| Compound | System | Method | Remark | Result |
|---|---|---|---|---|
| low-density amorphous structure of InGaZnO4 at 5.24 grams per cubic centimetre | O atom (bonded to 1 In and 3 Zn; to 2 In and 2 Zn without the defect; 3.93 Å from the defect) at an O vacancy (charge +2; the missing O was bonded to 1 In, 1 Ga and 1 Zn; nearest metals In at 2.2 Å, Zn at 2.2 Å, Ga at 2.8 Å, Zn at 3.1 Å and In at 3.5 Å) | LAK on r2SCAN geometries | such values missed their lab check; a learned potential made the glass; includes a lasting rearrangement of the glass | ¹⁷O quadrupole coupling constant (C_Q) -2.93 MHz |
| a-In-Ga-O (cation ratio In:Ga = 3:1) | O atom (bonded to 1 In and 2 Ga; 3.42 Å from the defect) at an O vacancy holding two H (charge +2; as one H on metal and a hydroxyl; the missing O was bonded to 1 In and 2 Ga; nearest metals Ga at 1.7 Å, Ga at 2.2 Å, In at 2.4 Å, In at 3.2 Å and Ga at 3.4 Å) | HSE06 on r2SCAN geometries | such values missed their lab check; a learned potential made the glass; includes a lasting rearrangement of the glass | ¹⁷O quadrupole coupling constant (C_Q) 6.28 MHz |
| a-Ga-Zn-O (cation ratio Ga:Zn = 5:1) | O atom (bonded to 2 Ga and 1 Zn at 1.85 to 1.91 Å), pristine, quenched model 2 | LAK on r2SCAN geometries | such values missed their lab check; a learned potential made the glass | ¹⁷O quadrupole coupling constant (C_Q) 5.16 MHz |
| a-In-Zn-O (cation ratio In:Zn = 1:1) | O atom (bonded to 3 In and 1 Zn; 3.31 Å from the defect) at an O vacancy (charge 0; the missing O was bonded to 1 In and 3 Zn; nearest metals Zn at 1.4 Å, Zn at 1.8 Å, Zn at 1.9 Å, In at 2.3 Å and Zn at 3.0 Å) | LAK on r2SCAN geometries | such values missed their lab check; a learned potential made the glass | ¹⁷O quadrupole coupling constant (C_Q) 1.85 MHz |
| amorphous In-Ga-Zn-O (In:Ga:Zn = 2:1:2) | O atom (bonded to 2 In and 1 Zn; 2.76 Å from the defect) at interstitial H (charge -1; as H on metal; nearest metals Zn at 1.7 Å, Zn at 1.7 Å, In at 2.7 Å, In at 3.2 Å and Zn at 3.4 Å) | r²SCAN | such values missed their lab check; a learned potential made the glass; usually not the lowest form at this charge | ¹⁷O quadrupole coupling constant (C_Q) 5.75 MHz; EFG asymmetry parameter η 0.70 |
| amorphous In-Ga-Zn-O (In:Ga:Zn = 1:1:2) | O atom (bonded to 1 In, 1 Ga and 1 Zn; 3.76 Å from the defect) at an O vacancy holding two H (charge 0; as two H on metals; the missing O was bonded to 2 In and 2 Zn; nearest metals Zn at 2.1 Å, Zn at 2.2 Å, In at 2.2 Å, In at 2.5 Å and Zn at 3.5 Å) | LAK on r2SCAN geometries | such values missed their lab check; a learned potential made the glass | ¹⁷O quadrupole coupling constant (C_Q) 5.35 MHz |
| amorphous In-Ga-Zn-O (In:Ga:Zn = 5:1:6) | O atom (bonded to 1 Ga and 2 Zn at 1.82 to 1.95 Å), pristine, quenched model 2 | HSE06 on r2SCAN geometries | such values missed their lab check; a learned potential made the glass | ¹⁷O quadrupole coupling constant (C_Q) 4.18 MHz |
| amorphous In-Ga-Zn-O (In:Ga:Zn = 10:1:1) | O atom (bonded to 3 In; 3.26 Å from the defect) at interstitial H (charge -1; as a hydroxyl; nearest metals In at 2.6 Å, In at 2.6 Å, In at 2.8 Å, In at 2.9 Å and In at 3.0 Å) | HSE06 on r2SCAN geometries | such values missed their lab check; a learned potential made the glass; it may ionize in a larger cell; metals trap two of the electrons, and in HSE06 such forms are almost never as stable as charge +1; includes a lasting rearrangement of the glass | ¹⁷O quadrupole coupling constant (C_Q) 5.93 MHz |
| a-Ga-Zn-O (cation ratio Ga:Zn = 1:5) | O atom (bonded to 1 Ga and 2 Zn; 2.80 Å from the defect) at interstitial H (charge -1; as H on metal; nearest metals Zn at 1.7 Å, Zn at 1.8 Å, Zn at 2.6 Å, Zn at 3.3 Å and Zn at 3.3 Å) | r²SCAN | such values missed their lab check; a learned potential made the glass; usually not the lowest form at this charge | ¹⁷O quadrupole coupling constant (C_Q) 4.24 MHz; EFG asymmetry parameter η 0.86 |
| amorphous In-Ga-Zn-O (In:Ga:Zn = 5:1:3) | O atom (bonded to 3 In and 1 Ga; to 2 In and 1 Ga without the defect; 2.68 Å from the defect) at an O vacancy (charge 0; the missing O was bonded to 2 In and 1 Zn; nearest metals In at 1.4 Å, In at 2.1 Å, Zn at 2.2 Å, In at 3.2 Å and Zn at 3.3 Å) | LAK on r2SCAN geometries | such values missed their lab check; a learned potential made the glass | ¹⁷O quadrupole coupling constant (C_Q) -3.13 MHz |
| a-In-Ga-O (cation ratio In:Ga = 1:1) | O atom (bonded to 2 In and 2 Ga; 2.82 Å from the defect) at an O vacancy (charge 0; the missing O was bonded to 1 In and 2 Ga; nearest metals Ga at 1.6 Å, In at 1.6 Å, Ga at 2.7 Å, Ga at 3.0 Å and In at 3.2 Å) | LAK on r2SCAN geometries | such values missed their lab check; a learned potential made the glass | ¹⁷O quadrupole coupling constant (C_Q) -2.31 MHz |
| Ga2O3 (amorphous) | O atom (bonded to 3 Ga; 3.09 Å from the defect) at an O vacancy holding one H (charge -1; as H on metal; the missing O was bonded to 3 Ga; nearest metals Ga at 1.1 Å, Ga at 1.6 Å, Ga at 2.5 Å, Ga at 3.1 Å and Ga at 3.4 Å) | LAK on r2SCAN geometries | such values missed their lab check; a learned potential made the glass; metals trap two of the electrons, and in HSE06 such forms are almost never as stable as charge +1 | ¹⁷O quadrupole coupling constant (C_Q) 5.33 MHz |
| amorphous In-Ga-Zn-O (In:Ga:Zn = 4:2:3) | O atom (bonded to 2 In and 1 Zn at 1.95 to 2.12 Å), pristine, quenched model 3 | r2SCAN with semicore states | such values missed their lab check; a learned potential made the glass | ¹⁷O quadrupole coupling constant (C_Q) 6.05 MHz |